Calculated properties

With r2SCAN meta-GGA, we obtain for a dilute O solute in NaY3C2 (space group P63/mmc, No. 194) a heat of solution of oxygen on the carbon sublattice of -6.16 eV, a heat of solution of oxygen on the carbon sublattice at the solubility limit of 0.41 eV and an O_C defect relaxation volume ΔV_rel of -9.7 Å3.
With r2SCAN meta-GGA, we obtain for a dilute O solute in VMoC (space group Pnma, No. 62) a heat of solution of oxygen on the carbon sublattice of -2.03 eV, a heat of solution of oxygen on the carbon sublattice at the solubility limit of 1.80 eV and an O_C defect relaxation volume ΔV_rel of -1.0 Å3.
Calculations on a dilute O solute in Sc9Ti2Ta2C11 (space group P-1, No. 2) with r2SCAN meta-GGA yield a heat of solution of oxygen on the carbon sublattice of -7.88 eV, a heat of solution of oxygen on the carbon sublattice at the solubility limit of -1.07 eV and an O_C defect relaxation volume ΔV_rel of -7.3 Å3.
With r2SCAN meta-GGA, we obtain for a dilute O solute in Sc4Hf8Ta4C15 (space group R-3m, No. 166) a heat of solution of oxygen on the carbon sublattice of -5.69 eV, a heat of solution of oxygen on the carbon sublattice at the solubility limit of 1.05 eV and an O_C defect relaxation volume ΔV_rel of -1.0 Å3.
Calculations on a dilute O solute in Nb4GaC3 (space group P63/mmc, No. 194) with r2SCAN meta-GGA yield a heat of solution of oxygen on the carbon sublattice of -3.37 eV, a heat of solution of oxygen on the carbon sublattice at the solubility limit of 0.53 eV and an O_C defect relaxation volume ΔV_rel of 1.6 Å3.
With r2SCAN meta-GGA, we obtain for a dilute O solute in V4MoC4 (space group P21/c, No. 14) a heat of solution of oxygen on the carbon sublattice of -2.23 eV, a heat of solution of oxygen on the carbon sublattice at the solubility limit of 1.52 eV and an O_C defect relaxation volume ΔV_rel of 0.0 Å3.
Calculations on a dilute O solute in WRe4C3 (space group P-6m2, No. 187) with r2SCAN meta-GGA yield a heat of solution of oxygen on the carbon sublattice of -1.28 eV, a heat of solution of oxygen on the carbon sublattice at the solubility limit of 1.83 eV and an O_C defect relaxation volume ΔV_rel of 0.3 Å3.
With r2SCAN meta-GGA, we obtain for a dilute O solute in Zr5Al6C9 (space group R-3m) a heat of solution of oxygen on the carbon sublattice of -4.10 eV, a heat of solution of oxygen on the carbon sublattice at the solubility limit of 1.32 eV and an O_C defect relaxation volume ΔV_rel of -1.4 Å3.
Calculations on a dilute O solute in Ta2W2C3 (space group I4/mmm, No. 139) with r2SCAN meta-GGA yield a heat of solution of oxygen on the carbon sublattice of -2.44 eV, a heat of solution of oxygen on the carbon sublattice at the solubility limit of 1.48 eV and an O_C defect relaxation volume ΔV_rel of 0.2 Å3.
Calculations on a dilute O solute in NiCuC (space group P-3m1, No. 164) with r2SCAN meta-GGA yield a heat of solution of oxygen on the carbon sublattice of 1.22 eV, a heat of solution of oxygen on the carbon sublattice at the solubility limit of 3.57 eV and an O_C defect relaxation volume ΔV_rel of 1.0 Å3.
With r2SCAN meta-GGA, we obtain for a dilute O solute in ScHf3C4 (space group I4/m, No. 87) a heat of solution of oxygen on the carbon sublattice of -7.91 eV, a heat of solution of oxygen on the carbon sublattice at the solubility limit of -1.42 eV and an O_C defect relaxation volume ΔV_rel of -3.3 Å3.
Calculations on a dilute O solute in V3AlC2 (space group P63/mmc, No. 194) with r2SCAN meta-GGA yield a heat of solution of oxygen on the carbon sublattice of -2.36 eV, a heat of solution of oxygen on the carbon sublattice at the solubility limit of 3.07 eV and an O_C defect relaxation volume ΔV_rel of -1.2 Å3.
Calculations on a dilute O solute in Sc4Ta2C5 (space group P2/m, No. 10) with r2SCAN meta-GGA yield a heat of solution of oxygen on the carbon sublattice of -7.48 eV, a heat of solution of oxygen on the carbon sublattice at the solubility limit of -0.63 eV and an O_C defect relaxation volume ΔV_rel of -3.4 Å3.
Calculations on a dilute O solute in CaY2C (space group R-3m, No. 166) with r2SCAN meta-GGA yield a heat of solution of oxygen on the carbon sublattice of -7.41 eV, a heat of solution of oxygen on the carbon sublattice at the solubility limit of -0.84 eV and an O_C defect relaxation volume ΔV_rel of -13.6 Å3.
Calculations on a dilute O solute in Re4TcC3 (space group P-6m2, No. 187) with r2SCAN meta-GGA yield a heat of solution of oxygen on the carbon sublattice of -0.30 eV, a heat of solution of oxygen on the carbon sublattice at the solubility limit of 2.14 eV and an O_C defect relaxation volume ΔV_rel of 1.4 Å3.
Calculations on a dilute O solute in KC2Sb (space group Cmcm, No. 63) with r2SCAN meta-GGA yield a heat of solution of oxygen on the carbon sublattice of 3.32 eV, a heat of solution of oxygen on the carbon sublattice at the solubility limit of 6.41 eV and an O_C defect relaxation volume ΔV_rel of 0.4 Å3.
Calculations on a dilute O solute in BaGeC2 (space group Cmcm, No. 63) with r2SCAN meta-GGA yield a heat of solution of oxygen on the carbon sublattice of 2.40 eV, a heat of solution of oxygen on the carbon sublattice at the solubility limit of 6.76 eV and an O_C defect relaxation volume ΔV_rel of -1.2 Å3.
With r2SCAN meta-GGA, we obtain for a dilute O solute in Sc3Ti13C8 (space group R-3m, No. 166) a heat of solution of oxygen on the carbon sublattice of -8.01 eV, a heat of solution of oxygen on the carbon sublattice at the solubility limit of -1.46 eV and an O_C defect relaxation volume ΔV_rel of -4.9 Å3.
With r2SCAN meta-GGA, we obtain for a dilute O solute in Sc4ZrC4 (space group I4/m, No. 87) a heat of solution of oxygen on the carbon sublattice of -8.09 eV, a heat of solution of oxygen on the carbon sublattice at the solubility limit of -1.25 eV and an O_C defect relaxation volume ΔV_rel of -2.7 Å3.
With r2SCAN meta-GGA, we obtain for a dilute O solute in Sc2MgC (space group P63/mmc, No. 194) a heat of solution of oxygen on the carbon sublattice of -6.35 eV, a heat of solution of oxygen on the carbon sublattice at the solubility limit of 0.47 eV and an O_C defect relaxation volume ΔV_rel of -8.1 Å3.